Within r2SCAN ΔSCF on r2SCAN+rVV10 geometries, a Sn atom (in Cl3H2HfO3Sn; bonded to 3 O, and to 2 O of the surface) of the adsorbed product of the step Sn-O-H* + HfCl4 → Sn-O-HfCl3* + HCl (earlier: SnCl4 binds at O-H and loses Cl as HCl, then H2O replaces the grafted group's Cl with OH, releasing HCl (three times)) on hydroxylated α-cristobalite SiO2(101) (single silanols, 4.9 OH/nm²) (coverage 0.61 per nm²) (remark: not checked against measurements; the product may have lower forms) is found to have a Sn 3d5/2 core-level shift with respect to Sn bound to 4 Cl atoms in gaseous SnCl4 of -1.19 eV, an initial-state component of the Sn 3d5/2 binding energy shift with respect to Sn coordinated by 4 Cl atoms in gaseous SnCl4 of -0.74 eV and a Sn 3d5/2 final-state shift (screening part only) vs. Sn bonded to 4 Cl in SnCl4(g) of -0.45 eV.
A C atom (bonded to H and 2 C, and to Ni of the surface) of intact adsorbed hexafluoroacetylacetone (enol) on clean NiSi(010) (Pnma setting, b the shortest axis) (coverage 0.89 per nm²) was studied in r2SCAN ΔSCF on r2SCAN+rVV10 geometries (remark: its lab check passed, but had no case like this; the thin slab distorts; the surface is metastable, as it has a lower form), where its BE(C 1s) relative to the Fermi edge with single-line experimental calibration equals 284.68 eV.